Computed values

compound & theory & remark & nearest Co neighbor distance in the transition-state geometry of the most favorable hop [angstrom] & adatom height at the transition state of the easiest hop, relative to the clean surface's outermost atom [angstrom] & q_Bader(TS), lowest-barrier hop [e] & magnitude of the Hirshfeld atomic spin population N↑ − N↓ of the adatom at the easiest hop's saddle point [μ_B] \\
\hline
single Mo adatom on Ge-substituted Co(0001) (Ge in 1/4 of the top layer) & RPBE & functionals disagree on its spin; the added element's arrangement is assumed & 2.11 & 1.38 & 0.33 & 0.43 \\